Computed values

purple plague [Fm-3m, no. 225], suspended 1.07 nm diameter [110]-oriented nanowire, 21 atoms per repeat, as Al14Au7, 300 K, current along the wire by RPBE on rescaled r2SCAN geometries (remark: not checked against measurements; partly reconstructed from the ideal cut) -> ballistic quantum conductance at ΔE_F = -0.2 eV 8.51 G₀, ballistic quantum conductance at ΔE_F = -0.1 eV 7.51 G₀, ballistic quantum conductance at ΔE_F = +0.1 eV 6.94 G₀, ballistic quantum conductance at ΔE_F = +0.2 eV 7.14 G₀